First-principles data

Ga6PSb5 (P3m1), Si substituting for Sb (site 4 of 5), 1 in 15 | HSE | computed gap between filled and empty levels 0.000 eV
MoP (P3m1), Hf incorporated on the Mo sublattice, site fraction 1/18 | GGA-PBEsol | substitution energy -0.6 eV
V₉W₄ (R-3m), neutral vacant W site (16-fold site), vanadium-rich, 52 atoms/cell | GGA-PBEsol | formation energy 5.6 eV
B₅CSi₄Ti₁₀ (Pm) | r²SCAN | mean distance from C to its 6 nearest neighbours 2.163 Å | mean distance from B to its 6 nearest neighbours 2.210 Å
NbSi₆Ti₅ (Immm) | r²SCAN | density of states within about 0.4 eV of the Fermi level 0.546 states/eV per atom
Pt₅Rh₆Ta (Cmmm), Au incorporated on the Pt sublattice (site 2 of 3), site fraction 1/15 | vdW-DF-C09 (remark: doubtful: it includes the strain energy of another functional's geometry) | substitution energy 0.9 eV
Pt₂RuTa (P4/mmm), W incorporated on the Ta sublattice, site fraction 1/8 | HSE | substitution energy 2.2 eV
Cu₅Pt₇ (Pmm2), neutral H in an interstitial position, supercell size: 36 atoms | MGGAC | density of states within about 0.4 eV of the Fermi level 0.621 states/eV per atom
Mo₂O₈Zr (P-3m1), Zn incorporated on the Mo sublattice, 16.7% Zn substitution | TASK | net spin moment of the cell 3.998 μB | largest spin moment on one atom 1.565 μB
stannite-type Cu₂GeHgS₄, Se incorporated on the Ge sublattice, site fraction 1/5 | vdW-DF3-opt2 | substitution energy 2.3 eV
ordered Si₃.₅Ge₁.₅C₂ (R3), neutral vacant C site (site 2 of 2), supercell size: 42 atoms | r²SCAN | mean outward shift of the defect site's first shell of neighbours -0.155 Å | largest shift of a host atom 1.021 Å
Pd2Au7CuSn6 (Pm) | LDA (remark: doubtful: it includes the strain energy of another functional's geometry) | formation energy -0.2 eV/atom
AgI (P6₃mc), neutral vacant Ag site (site 2 of 2), iodine-rich, 32 atoms/cell | r²SCAN+D3(BJ) | formation energy 0.0 eV
NbS₅V (P2₁/m), W incorporated on the vanadium sublattice, site fraction 1/4 | r²SCAN+D3(BJ) | lattice constant a 8.780 Å | lattice constant b 3.326 Å | lattice constant c 9.800 Å
Ge₂Ni₃Zr (P6₃/mmc), neutral vacant Zr site, supercell size: 36 atoms, reference: pure elements | HSE (remark: doubtful: it includes the strain energy of another functional's geometry) | formation energy 3.7 eV
YPtAu2 (I-4m2), neutral Pt-on-Y antisite, 36-atom cell | r²SCAN | density of states within about 0.4 eV of the Fermi level 0.358 states/eV per atom
La2NiAgZn (P21/m) | r²SCAN+rVV10 | density of states within about 0.2 eV of the Fermi level 0.756 states/eV per atom
monoclinic O₃W (P2₁/c), Pb incorporated on the W sublattice (site 2 of 2), site fraction 1/8 | BEEF-vdW | largest spin moment on one atom 0.157 μB
Pd₈Rh (I4/mmm) | SevenNet-l3i5 (machine-learned potential) | volume 15 Å³/atom
perovskite F₃KNi (Pm-3m), neutral vacant Ni site, supercell size: 40 atoms | r²SCAN | net spin moment of the cell 0.001 μB | largest spin moment on one atom 1.711 μB
Ge₂O₆Ti (C222) | LDA | volume 17 Å³/atom
Ca₂CsKSb₂ (P4mm) | HSEsol | computed band gap 2.0 eV
CoNbP (P-62m), (10-10) facet, 10.4 Å slab | HISS | density of states within about 0.2 eV of the Fermi level 0.496 states/eV per atom
Se₄Sn₂Te₂Zr (Cm) | rev-vdW-DF2 | formation energy -0.5 eV/atom
Ag₃Al₂GaS₆ (P31m) | PET-OMAD-S (machine-learned potential) | volume 18 Å³/atom
EuHg3 (P63/mmc), (0001) surface, 10.1 Å film | GGA-PBEsol (remark: not the ground state) | magnetic moment 1.8 μB/atom
AuPt₂Te₃ (P-3m1) | HSE | density of states within about 0.4 eV of the Fermi level 0.311 states/eV per atom
Y4Ag3Zn (P4/mmm), Ga substituting for Zn, 1 in 4 | GGA-PBEsol | substitution energy -0.6 eV
ordered AlP₀.₄Sb₀.₆ (Imm2), (100) facet, 4.2 Å slab | GGA-PBEsol | ionization potential 5.5 eV
InS₂Te (R-3m) | SevenNet-l3i5 (machine-learned potential) | formation energy -0.3 eV/atom
Ta2Ni3Zn (P63/mmc) | HSE | density of states within about 0.4 eV of the Fermi level 0.743 states/eV per atom
AuFeZn (P4/nmm), (001) facet, 9.5 Å slab | PBEsol+DMFT | computed band gap 0.0 eV